First-principles data

BaAu11Si (C2/m) / r²SCAN / number of electrons in occupied 5p states per Ba atom 6.0 / centroid of the occupied Ba 5p PDOS (E$_{F}$ = 0) -13.61 eV / number of electrons in occupied 5d states per Au atom 9.7 / centroid of the occupied Au 5d PDOS (E$_{F}$ = 0) -4.54 eV / number of electrons in occupied 3p states per Si atom 3.1 / centroid of the occupied Si 3p PDOS (E$_{F}$ = 0) -4.50 eV
Y$_{3}$IrPt$_{2}$Zn$_{3}$ (P-62m, no. 189) / r²SCAN / number of electrons in occupied 3d states per Zn atom 10 / centroid of the occupied Zn 3d PDOS (E$_{F}$ = 0) -7.30 eV
BaIrSi2 (R-3m) / r²SCAN / number of electrons in occupied 5p states per Ba atom 5.9 / centroid of the occupied Ba 5p PDOS (E$_{F}$ = 0) -13.46 eV / number of electrons in occupied 5d states per Ir atom 8.2 / centroid of the occupied Ir 5d PDOS (E$_{F}$ = 0) -3.30 eV / number of electrons in occupied 3p states per Si atom 3.0 / centroid of the occupied Si 3p PDOS (E$_{F}$ = 0) -3.60 eV
Ca$_{3}$Pd$_{4}$Sb$_{4}$ (Immm, no. 71) / r²SCAN / number of electrons in occupied 4d states per Pd atom 9.4 / centroid of the occupied Pd 4d PDOS (E$_{F}$ = 0) -3.03 eV / number of electrons in occupied 5s states per Sb atom 1.7 / centroid of the occupied Sb 5s PDOS (E$_{F}$ = 0) -9.75 eV / number of electrons in occupied 5p states per Sb atom 4.0 / centroid of the occupied Sb 5p PDOS (E$_{F}$ = 0) -3.04 eV
Ag$_{3}$SeS (C2/m, no. 12) / r²SCAN / number of electrons in occupied 4d states per Ag atom 9.8 / centroid of the occupied Ag 4d PDOS (E$_{F}$ = 0) -3.69 eV / number of electrons in occupied 4p states per Se atom 4.7 / centroid of the occupied Se 4p PDOS (E$_{F}$ = 0) -2.72 eV / number of electrons in occupied 3p states per S atom 4.9 / centroid of the occupied S 3p PDOS (E$_{F}$ = 0) -2.93 eV
Ca$_{4}$Au$_{2}$Ge (R-3m, no. 166) / r²SCAN / number of electrons in occupied 5d states per Au atom 9.8 / centroid of the occupied Au 5d PDOS (E$_{F}$ = 0) -4.90 eV / number of electrons in occupied 4s states per Ge atom 1.8 / centroid of the occupied Ge 4s PDOS (E$_{F}$ = 0) -8.12 eV / number of electrons in occupied 4p states per Ge atom 4.1 / centroid of the occupied Ge 4p PDOS (E$_{F}$ = 0) -1.74 eV
Ac$_{4}$AgO$_{7}$ (C2/m, no. 12) / r²SCAN / number of electrons in occupied 4d states per Ag atom 9.4 / centroid of the occupied Ag 4d PDOS (E$_{F}$ = 0) -4.74 eV / number of electrons in occupied 6d states per Ac atom 1.1 / centroid of the occupied Ac 6d PDOS (E$_{F}$ = 0) -3.03 eV / number of electrons in occupied 5f states per Ac atom 0.4 / centroid of the occupied Ac 5f PDOS (E$_{F}$ = 0) -2.44 eV
C$_{13}$H$_{10}$IN$_{3}$O$_{7}$ (P-1, no. 2) / r2SCAN+rVV10 / number of electrons in occupied 2p states per C atom 2.6 / occupied C 2p band center relative to the valence band maximum -5.12 eV / number of electrons in occupied 1s states per H atom 0.6 / occupied H 1s band center relative to the valence band maximum -6.60 eV / number of electrons in occupied 2p states per O atom 4.5 / occupied O 2p band center relative to the valence band maximum -3.91 eV
MgCoSi$_{2}$O$_{6}$ (C2/c, no. 15) / r2SCAN+U / number of electrons in occupied 3d states per Co atom 7.2 / occupied Co 3d band center relative to the valence band maximum -2.33 eV / number of electrons in occupied 3p states per Si atom 0.9 / occupied Si 3p band center relative to the valence band maximum -5.60 eV / number of electrons in occupied 2p states per O atom 5.2 / occupied O 2p band center relative to the valence band maximum -3.86 eV
La2IrPdAg (P4/nmm) / r²SCAN / number of electrons in occupied 4d states per Pd atom 9.3 / centroid of the occupied Pd 4d PDOS (E$_{F}$ = 0) -2.95 eV / number of electrons in occupied 4d states per Ag atom 9.8 / centroid of the occupied Ag 4d PDOS (E$_{F}$ = 0) -4.89 eV
TbYCF$_{2}$ (P3m1, no. 156) / r²SCAN / number of electrons in occupied 5d states per Tb atom 1.6 / occupied Tb 5d band center relative to the valence band maximum -2.93 eV / number of electrons in occupied 4d states per Y atom 1.5 / occupied Y 4d band center relative to the valence band maximum -2.89 eV / number of electrons in occupied 2p states per C atom 3.5 / occupied C 2p band center relative to the valence band maximum -0.66 eV
Pt$_{6}$SnSb (P4/mmm, no. 123) / r²SCAN / number of electrons in occupied 5s states per Sb atom 1.7 / centroid of the occupied Sb 5s PDOS (E$_{F}$ = 0) -10.79 eV / number of electrons in occupied 5p states per Sb atom 3.0 / centroid of the occupied Sb 5p PDOS (E$_{F}$ = 0) -6.22 eV
Mn$_{2}$RhS$_{4}$ (C2/m, no. 12) / r²SCAN / number of electrons in occupied 3d states per Mn atom 5.3 / centroid of the occupied Mn 3d PDOS (E$_{F}$ = 0) -3.34 eV / number of electrons in occupied 4d states per Rh atom 7.9 / centroid of the occupied Rh 4d PDOS (E$_{F}$ = 0) -3.18 eV / number of electrons in occupied 3p states per S atom 4.7 / centroid of the occupied S 3p PDOS (E$_{F}$ = 0) -4.04 eV
Cs$_{2}$LiNbTe$_{4}$ (Fddd, no. 70) / r2SCAN+rVV10 / number of electrons in occupied 5p states per Te atom 4.7 / occupied Te 5p band center relative to the valence band maximum -1.63 eV
Gd$_{4}$GaSbS$_{9}$ (Aea2, no. 41) / r²SCAN / number of electrons in occupied 5s states per Sb atom 1.8 / occupied Sb 5s band center relative to the valence band maximum -7.97 eV / number of electrons in occupied 5p states per Sb atom 2.4 / number of electrons in occupied 3p states per S atom 4.7 / occupied S 3p band center relative to the valence band maximum -1.96 eV
Ca$_{4}$Cu$_{2}$Ag$_{5}$ (P2/m, no. 10) / r²SCAN / number of electrons in occupied 3d states per Cu atom 9.9 / centroid of the occupied Cu 3d PDOS (E$_{F}$ = 0) -2.99 eV / number of electrons in occupied 4d states per Ag atom 9.9 / centroid of the occupied Ag 4d PDOS (E$_{F}$ = 0) -5.15 eV
C$_{4}$H$_{9}$NO$_{2}$ (C2/c, no. 15) / r2SCAN+rVV10 / number of electrons in occupied 2p states per C atom 2.7 / occupied C 2p band center relative to the valence band maximum -4.47 eV / number of electrons in occupied 1s states per H atom 0.6 / occupied H 1s band center relative to the valence band maximum -5.10 eV / number of electrons in occupied 2p states per O atom 4.7 / occupied O 2p band center relative to the valence band maximum -2.58 eV
La$_{8}$CoRh$_{5}$ (I-4, no. 82) / r²SCAN / number of electrons in occupied 4d states per Rh atom 8.4 / centroid of the occupied Rh 4d PDOS (E$_{F}$ = 0) -2.33 eV
AuU(PO4)2 (C2/m) / r2SCAN+U / number of electrons in occupied 3p states per P atom 1.0 / occupied P 3p band center relative to the valence band maximum -6.30 eV / number of electrons in occupied 2p states per O atom 4.8 / occupied O 2p band center relative to the valence band maximum -4.11 eV
Ti$_{2}$VCuN (P4/mmm, no. 123) / r²SCAN / number of electrons in occupied 3d states per Ti atom 2.8 / centroid of the occupied Ti 3d PDOS (E$_{F}$ = 0) -2.04 eV / number of electrons in occupied 3d states per V atom 3.8 / centroid of the occupied V 3d PDOS (E$_{F}$ = 0) -1.80 eV / number of electrons in occupied 3d states per Cu atom 9.6 / centroid of the occupied Cu 3d PDOS (E$_{F}$ = 0) -3.18 eV
PaZrN$_{3}$ (C2/m, no. 12) / r²SCAN / number of electrons in occupied 2p states per N atom 3.9 / occupied N 2p band center relative to the valence band maximum -2.45 eV
C$_{10}$H$_{18}$O$_{6}$ (P2$_{1}$/c, no. 14) / r2SCAN+rVV10 / number of electrons in occupied 2p states per C atom 2.7 / occupied C 2p band center relative to the valence band maximum -4.90 eV / number of electrons in occupied 1s states per H atom 0.6 / occupied H 1s band center relative to the valence band maximum -5.36 eV / number of electrons in occupied 2p states per O atom 4.8 / occupied O 2p band center relative to the valence band maximum -3.90 eV
PdCr$_{2}$Ta$_{4}$Se$_{12}$ (C2/m, no. 12) / r2SCAN+rVV10 / number of electrons in occupied 4d states per Pd atom 9.0 / centroid of the occupied Pd 4d PDOS (E$_{F}$ = 0) -3.20 eV / number of electrons in occupied 3d states per Cr atom 4.9 / centroid of the occupied Cr 3d PDOS (E$_{F}$ = 0) -2.24 eV / number of electrons in occupied 5d states per Ta atom 3.8 / number of electrons in occupied 4p states per Se atom 4.4
InTi$_{4}$S$_{8}$ (F-43m, no. 216) / r²SCAN / number of electrons in occupied 5s states per In atom 1.0 / centroid of the occupied In 5s PDOS (E$_{F}$ = 0) -7.73 eV / number of electrons in occupied 5p states per In atom 1.5 / number of electrons in occupied 3d states per Ti atom 2.7 / centroid of the occupied Ti 3d PDOS (E$_{F}$ = 0) -3.06 eV / number of electrons in occupied 3p states per S atom 4.6
K$_{6}$I$_{3}$Br$_{2}$Cl (C2/m, no. 12) / r2SCAN+rVV10 / number of electrons in occupied 3p states per Cl atom 5.8 / occupied Cl 3p band center relative to the valence band maximum -1.71 eV
TmFe6Sn6 (P6/mmm) / r²SCAN / number of electrons in occupied 5p states per Sn atom 2.9 / centroid of the occupied Sn 5p PDOS (E$_{F}$ = 0) -3.86 eV
Fe$_{7}$Co$_{4}$Ga (P-1, no. 2) / r²SCAN / number of electrons in occupied 3d states per Fe atom 6.7 / centroid of the occupied Fe 3d PDOS (E$_{F}$ = 0) -2.88 eV / number of electrons in occupied 3d states per Co atom 7.7 / centroid of the occupied Co 3d PDOS (E$_{F}$ = 0) -2.89 eV / number of electrons in occupied 4s states per Ga atom 1.3 / centroid of the occupied Ga 4s PDOS (E$_{F}$ = 0) -7.85 eV
ScCo$_{2}$As$_{2}$ (P4/nmm, no. 129) / r²SCAN / number of electrons in occupied 3d states per Sc atom 1.9 / centroid of the occupied Sc 3d PDOS (E$_{F}$ = 0) -2.29 eV / number of electrons in occupied 3d states per Co atom 8.0 / centroid of the occupied Co 3d PDOS (E$_{F}$ = 0) -1.96 eV / number of electrons in occupied 4s states per As atom 1.6 / centroid of the occupied As 4s PDOS (E$_{F}$ = 0) -12.33 eV
AgCd$_{2}$GaSe$_{4}$ (Pm, no. 6) / r2SCAN+rVV10 / number of electrons in occupied 4d states per Ag atom 9.8 / centroid of the occupied Ag 4d PDOS (E$_{F}$ = 0) -3.67 eV / number of electrons in occupied 4d states per Cd atom 10 / centroid of the occupied Cd 4d PDOS (E$_{F}$ = 0) -9.07 eV / number of electrons in occupied 4s states per Ga atom 1.1 / centroid of the occupied Ga 4s PDOS (E$_{F}$ = 0) -8.32 eV
ordered Ba$_{0.5}$Ca$_{0.5}$Au (Amm2, no. 38) / r²SCAN / number of electrons in occupied 5p states per Ba atom 6.0 / centroid of the occupied Ba 5p PDOS (E$_{F}$ = 0) -14.06 eV / number of electrons in occupied 5d states per Au atom 9.8 / centroid of the occupied Au 5d PDOS (E$_{F}$ = 0) -4.72 eV
Zr3Co2Ir (Cmmm) / r²SCAN / number of electrons in occupied 4d states per Zr atom 3.1 / centroid of the occupied Zr 4d PDOS (E$_{F}$ = 0) -2.63 eV / number of electrons in occupied 3d states per Co atom 7.7 / centroid of the occupied Co 3d PDOS (E$_{F}$ = 0) -2.49 eV / number of electrons in occupied 5d states per Ir atom 7.9 / centroid of the occupied Ir 5d PDOS (E$_{F}$ = 0) -3.54 eV
Zn4Ga5Al2 (Immm) / r²SCAN / number of electrons in occupied 3d states per Zn atom 10 / centroid of the occupied Zn 3d PDOS (E$_{F}$ = 0) -7.85 eV / number of electrons in occupied 4s states per Ga atom 1.2 / centroid of the occupied Ga 4s PDOS (E$_{F}$ = 0) -6.21 eV / number of electrons in occupied 4p states per Ga atom 2.4 / centroid of the occupied Ga 4p PDOS (E$_{F}$ = 0) -4.10 eV